trigonal AlBN2 (P3m1) by GGA-PBE (remark: doubtful) → conduction-band effective mass 0.79 m₀
Cd4Se3Te (P3m1) by revPBE → computed smallest valence-to-conduction band gap at the same k-point 0.175 eV
CsRbLi4Cl6 (C2/m) by LDA → conduction-band effective mass 0.42 m₀
hexagonal CsInO2 (P63/mmc) by GGA-PBEsol → cell volume per atom 16.7 A^3/atom